Computed values

EAM (force field) predicts that Ta₂Ni₇ [C2/m] has a compression modulus of 166 GPa.
rev-vdW-DF2 gives RhSeSO₈ [Cm] (P = 4 GPa) a cell length a of 9.205 Å, a cell parameter along the b axis of 6.204 Å, a length of lattice vector c of 4.687 Å, a theoretical density of 4.330 g cm⁻³, an average nearest-neighbor distance of 1.620 Å and a min. O–1NN distance of 1.424 Å.
r²SCAN predicts that LaFeCuAl₅ [Imm2] (sheared by +4.5% between the [001] and [010] axes) has a theoretical VBM–CBM gap of 0.00 eV.
r²SCAN predicts that In3B2SbAs4 [Imm2] (-2.4% uniaxial strain along [100]) has a cell length a of 3.797 Å, a cell parameter along the b axis of 4.005 Å, a length of lattice vector c of 30.05 Å, a theoretical density of 5.724 g cm⁻³, an average nearest-neighbor distance of 2.375 Å and a min. In–1NN distance of 2.564 Å.
HSE06+D3(BJ) gives C24H18N6 [P-1] a theoretical smallest direct gap of 0.525 eV.
r²SCAN gives Cs₂Fe₃SnF₁₂ [R3̄m] a magnetic moment per atom of 0.67 Bohr magnetons per atom.
Hartree-Fock gives CaNbVO₆ [P1] a median photon energy hν for optical transitions of 17.73 eV.
PET-OMat-S (machine-learned potential) gives TaAg₂Al₅ [I4/mmm] an elastic stiffness coefficient c44 of 37.03 GPa, a ν (Hill average) of 0.313, a longitudinal sound velocity vl (polycrystalline) of 4.795 km/s, a polycrystalline shear wave velocity of 2.503 km/s and a Debye temperature (elastic) of 327.1 K.